- monoclinic Sn8TeO7 (Cm, no. 8): SOGGA harmonic average of the effective mass of holes over crystal directions 0.824 m_e
- Ta2Ir2Al (P4/mbm): MACE-MPA-0 (machine-learned potential) E_form -0.5 eV/atom